DFT results

According to PBEsol, hexagonal Ru-Ni compound Ru₅Ni in No. 187 has a density ρ of 12.07 g/cm^3, a mean distance to the closest neighbouring atom of 2.581 angstrom, an a of 2.675 angstrom, a c-axis lattice parameter of 12.52 angstrom and a mean Ni-site bond distance (CN = 12) of 2.614 angstrom.

At the PBE level, ZrGe3O8 in Cmmm (on the lattice of ZrTi3O8) shows a mean distance to the closest neighbouring atom of 1.962 angstrom and a mean Ge-site bond distance (CN = 6) of 1.979 angstrom.

At the AM05 level, tetragonal Pb₂TiNbO₆ (lead titanium niobium oxide) in No. 123 (remark: doubtful) shows a largest local spin magnetic moment μ_spin of 0.003 μB.

According to PBEsol, rhombohedral Ag₃CuCl₂Br₂ in No. 166 (under an applied pressure of 2 GPa) has a calculated band gap of 0.00 eV.